Computed values

SevenNet-0 (machine-learned potential) predicts that Ag substituting for Al (next to 6 Al and 8 Ru) in Ru2Al3 (space group I4/mmm) (1 in 15) has an energy of substitution of 2.8 eV.